DFT results

At the RPBE ΔSCF on r2SCAN+rVV10 geometries level, a surface W atom (bonded to 10 W, and to F of the adsorbate; level with the adsorbate-free surface's top heavy atom; one of 5 alike) beside reacted SF6 (split into FS (on W) and 5 × F (on W)) on bare (110)-oriented tungsten surface (adsorbate coverage of 0.88 per nm²) (remark: its lab check passed, but had no case like this; other products may be lower) shows a core-level W 4f7/2 binding energy (from the Fermi level, calibrated to one measured line) of 31.34 eV and a core-level W 4f7/2 binding-energy shift (relative to the substrate's own line) of -0.05 eV.